Computed values

platinum (Fm-3m), Pt-site Ca at the (111) ISF
functional: RPBE on r2SCAN geometries
remark: not checked against measurements
segregation energy at the site closest to the fault plane (negative = bound): -0.211 eV

unpassivated Mo(110) surface, reaction MoOCl4 → MoOCl3* + Cl* (dissociative adsorption), cell cross-section 1.12 nm² parallel to the surface
functional: rev-vdW-DF2//r2SCAN+rVV10
remark: not checked against measurements
reaction energy relative to the separated reactants: -5.94 eV

bare Ru(0001), adsorbed product of the step RuCp2 → Ru(C5H5)* + C5H5*, coverage 0.99 per nm²
functional: r2SCAN on r2SCAN+rVV10 geometries
remark: the product may have lower forms
work function of the adsorbate-covered surface: 3.83 eV

zinc-blende SiGe (F-43m), interstitial H, an ordered alloy, charge -1, C3v symmetry, local vibrational mode: the highest of 3, mainly a stretch of Si-H
functional: RPBE at r2SCAN's lattice
remark: rough, as the stretch pulls hard on its neighbours
harmonic vibrational frequency (64-site supercell, single k-point): 1404 1/cm

InGaZnO4 (amorphous), Ga atom (bonded to 5 O; 3.67 Å from the defect) at an O vacancy holding one H (charge -1; as H on metal; the missing O was bonded to 3 In and 1 Zn; nearest metals In at 2.1 Å, Zn at 2.3 Å, In at 2.5 Å, In at 2.8 Å and Ga at 3.0 Å)
functional: r2SCAN
remark: not checked against measurements; a learned potential made the glass; it may ionize in a larger cell; metals trap two of the electrons, and in HSE06 such forms are almost never as stable as charge +1; includes a lasting rearrangement of the glass; without the cell's charged background, about 0.2 eV higher per unit of positive charge; with the core hole its sign may differ
initial-state gallium 1s core-electron binding energy minus its mean value in the film without defects: 0.32 eV
change in the atom's initial-state Ga 1s binding energy on introducing the defect: 0.21 eV

a-HfO2 with OH coverage of 6.7 nm⁻², surface Hf atom (bonded to 6 O, and to O of the adsorbate; 3.0 Å below the adsorbate-free surface's top heavy atom) beside intact adsorbed H2O2, surface coverage 0.84 nm⁻²
functional: PBEsol ΔSCF on r2SCAN+rVV10 geometries
remark: its lab check passed, but had no case like this; one small patch, and a learned potential made the glass; its calibration, in a metal, may not carry over; less sure for a transition metal in a compound
Hf 4f7/2 BE (vs. E_vac of the adsorbate-free surface, one-point calibration to experiment): 20.52 eV

gaseous Mo(iPrCp)H2, name: dihydrido(isopropylcyclopentadienyl)molybdenum
functional: binary-encounter-Bethe (BEB) theory on Hartree-Fock orbitals with an ωB97M-V threshold
remark: not checked against measurements; Hartree-Fock's electronic state may differ from DFT's
Maxwellian EII rate coefficient at kT_e = 2 eV: 8.9e-16 m³/s
Maxwellian EII rate coefficient at kT_e = 3 eV: 6e-15 m³/s
Maxwellian EII rate coefficient at kT_e = 5 eV: 3.5e-14 m³/s
Maxwellian EII rate coefficient at kT_e = 10 eV: 1.7e-13 m³/s

Ta-substituted beta-Ga2O3 (C2/m, Ga-site fraction 2.5%, dopant concentration 9.5×10²⁰ cm⁻³), neutral dopant in a periodic supercell, site coordinated by 6 O, undoped r2SCAN lattice parameters, without SOC
functional: r2SCAN
remark: not checked against measurements
ε_F − ε_c for rigid undoped-host bands at matched electron concentration: 1.043 eV
N(E_F) of the undoped host with rigid bands filled to the same electron concentration: 1.7e+21 per eV per cm³

sellaite (magnesium fluoride), interstitial Si (Si_i)
functional: DD-RSH-CAM
distance between Si and its nearest neighbor F in the +4 charge state: 1.65 Å
distance between Si and its nearest neighbor F in the +2 charge state: 1.63 Å
distance between Si and its nearest neighbor F in the +1 charge state: 1.73 Å
distance between Si and its nearest neighbor F in the 0 charge state: 1.89 Å
distance between Si and its nearest neighbor F in the -1 charge state: 1.69 Å
distance between Si and its nearest neighbor Mg in the -3 charge state: 2.52 Å

amorphous Al2O3 with 7.2 OH per nm², reaction MoCl5 → MoCl4* + Cl* at a full inhibitor layer of HCOOH (bound by HCOOH + OH* → CHO2* + H2O; 4.5 per nm²), less one molecule per cell,, 1.11 nm² cell
functional: r2SCAN+rVV10
remark: not checked against measurements; from a constrained structure, not a true saddle; one patch of a glass that a learned potential made; the slab has a lower form
transition-state energy referenced to the reactants at infinite separation: 0.38 eV
activation barrier from the adsorbed state: 1.89 eV
TS energy on the inhibited surface relative to that on the uninhibited surface, each at its best site: 2.14 eV

zirconium nitride (Fm-3m), vacancy-mediated migration of Co, on the Zr sublattice, in a pair with one Zr vacancy
functional: r2SCAN
remark: not checked against measurements; activation energies built on it missed their lab check
activation energy for migration in three dimensions: 3.10 eV
energy of the highest solute–vacancy exchange transition state above the lowest-energy solute–vacancy pair: 0.82 eV

COOH* dissociation to CO2* + H* at the (0001) surface of cobalt
functional: harmonic transition-state theory on optB88-vdW//rev-vdW-DF2
remark: the same calculation in rev-vdW-DF2 missed its lab check on barriers
log10 of the forward rate constant in s⁻¹ at 200 °C: 4.7
log10 of the forward rate constant in s⁻¹ at 300 °C: 6.2
log10 of the forward rate constant in s⁻¹ at 400 °C: 7.3
log10 of the site-normalized backward rate constant in s⁻¹ at unit coverages, 300 °C: 1.5

homogeneous gas reaction in which RhCl(PF3) oxidatively adds H2O to afford RhH(OH)Cl(PF3)
functional: ωB97M-V//ωB97X-D3(BJ)
remark: this method missed its lab check on transition metals' reaction enthalpies; a species has a lower, rearranged form
ΔH_rxn at 298 K: -16.9 kJ/mol
reaction free energy ΔG at 100 °C and 1 bar: 39.8 kJ/mol
reaction free energy ΔG at 200 °C and 1 bar: 54.9 kJ/mol
reaction free energy ΔG at 300 °C and 1 bar: 69.8 kJ/mol
reaction free energy ΔG at 400 °C and 1 bar: 84.4 kJ/mol

the gas-phase reaction CH3CCH → CH2CCH + H
functional: r2SCAN-D4//PBE0-D3(BJ)
enthalpy of reaction at 298 K: 351.0 kJ/mol

the gas-phase ion-pair formation e⁻ + HCNH → HCN⁺ + H⁻ + e⁻, parent molecule: iminomethyl radical
functional: CCSD(T)//ωB97X-D3(BJ)
remark: not checked against measurements
E_th (thermochemical, 0 K): 13.54 eV

the aqueous cleavage of the Ge-Sn bond of GeF3-SnH3 (a cluster model of GeSn) by F⁻, 3 further explicit waters, etchant at 1 mol/L, associative path
functional: PBE0-D3(BJ)/SMD//B3LYP-D4
remark: this method missed its lab check
G(reactant complex) − G(separated reactants) at 25 °C: 40.5 kJ/mol
G(first intermediate, adduct) − G(separated reactants) at 25 °C: 5.8 kJ/mol
G_rel(TS2) at 25 °C (Ge–O bond making, isolated reactants = 0): 20.2 kJ/mol
ΔG of the second intermediate vs. separated reactants (adduct, 25 °C): 16.9 kJ/mol
Gibbs energy ΔG of the Ge–Sn bond-breaking transition state TS3 at 25 °C referenced to infinitely separated reactants: 108.2 kJ/mol
Gibbs free energy of intermediate 3 (bond cleaved, new group on the central atom) relative to the separated reactants at 25 °C: 97.0 kJ/mol

α-AlF3(01-12) at its fivefold-coordinated site, reaction Al* + 3 F* + 2 H2(g) → Al vacancy + AlH2F(g) + 2 HF(g) at a top Al atom (originally bonded to 5 F), simulation cell with a 1.92 nm² cross-section parallel to the surface
functional: HSE06-D3(BJ)//r2SCAN+rVV10
remark: r2SCAN+rVV10 missed its lab check on which materials etch
overall reaction energy per atom removed: 8.34 eV

single indium adatom on a bare InP(110) surface
functional: transition-state theory on HSE06//r2SCAN+rVV10 with r2SCAN+rVV10's prefactor
remark: the same calculation in r2SCAN+rVV10 missed its lab check on barriers
surface-diffusion hop rate per path, second-lowest-barrier direction, 25 °C: 41000 s⁻¹
surface-diffusion hop rate per path, second-lowest-barrier direction, 100 °C: 1.4e+06 s⁻¹
surface-diffusion hop rate per path, second-lowest-barrier direction, 250 °C: 7.4e+07 s⁻¹
surface-diffusion hop rate per path, second-lowest-barrier direction, 400 °C: 6.8e+08 s⁻¹

gas-phase protolytic ligand exchange between Al(CH3)3 and HN(CH3)2 forming Al(N(CH3)2)(CH3)2 and CH4
functional: transition-state theory with Eckart tunneling on PW6B95-D3(BJ)//ωB97X-D3(BJ)
remark: the same calculation in ωB97M-V missed its lab check on rates
log₁₀ of the rate coefficient in cm³ molecule⁻¹ s⁻¹ at 100 °C in the high-pressure limit: -16.3
log₁₀ of the rate coefficient in cm³ molecule⁻¹ s⁻¹ at 200 °C in the high-pressure limit: -15.9
log₁₀ of the rate coefficient in cm³ molecule⁻¹ s⁻¹ at 300 °C in the high-pressure limit: -15.6
log₁₀ of the rate coefficient in cm³ molecule⁻¹ s⁻¹ at 400 °C in the high-pressure limit: -15.4

H-terminated Si(100)-(2×1), one H per surface dimer atom, tricarbonyl(trimethylenemethane)ruthenium adsorbed on a full inhibitor layer of butylphosphonic acid (bound by BuPO3H2 + H* → PC4H10O3* + H2; 5.1 per nm²), less one molecule per cell,, A = 1.18 nm², P = 10 Pa
functional: transition-state theory on rev-vdW-DF2//r2SCAN+rVV10
remark: not checked against measurements; with estimated vibrations
common logarithm of the fraction of sites occupied by the intact molecule at equilibrium at 250 °C, disregarding reactions: -9.6

gaseous Ir(allyl)(CO)2⁺, doublet, cation of: (allyl)dicarbonyliridium
functional: ωB97X-D3(BJ)
vibrational zero-point energy: 2.417 eV

gas-phase dipolar dissociation e⁻ + Mn(CO)2 → Mn(CO)⁻ + CO⁺ + e⁻
functional: ωB97M-V//ωB97X-D3(BJ)
remark: not checked against measurements; spin-contaminated
E_th (thermochemical, 0 K): 14.07 eV

reaction AlH3Br(a) → AlH2Br(a) + H(a) on Al-terminated γ-TiAl(110)
functional: rev-vdW-DF2
aluminum-hydrogen distance in the activated complex (bond being broken): 2.29 Å
absolute value of the transition-state imaginary frequency, frozen slab: 425 1/cm
Q_ads^TS (Bader, net): -1.97 e
change in forward activation energy on including zero-point energy: -0.07 eV

Cu2O(100) with 5.6 bridging OH per nm² (a model of copper's native oxide), carrying the product of Mo(CO)6 → Mo(CO)5* + CO, reaction Mo(CO)5* + H2 → Mo(CO)5(H2) (which leaves the surface), A = 1.43 nm², P = 10 Pa
functional: transition-state theory on r2SCAN+rVV10
remark: not checked against measurements; a structure isn't fully relaxed; an upper limit; the final products' energy is unknown
common logarithm of the net per-site reaction rate in s⁻¹ at 150 °C, competition from other reactions ignored: -5.1
common logarithm of the net per-site reaction rate in s⁻¹ at 250 °C, competition from other reactions ignored: -3.4
common logarithm of the net per-site reaction rate in s⁻¹ at 350 °C, competition from other reactions ignored: -2.2
common logarithm of the net per-site reaction rate in s⁻¹ at 450 °C, competition from other reactions ignored: -1.4